Simulation summary

gaseous BeCl, name: beryllium monochloride
functional: ωB97X-D3(BJ)
Be–Cl distance: 1.816 angstrom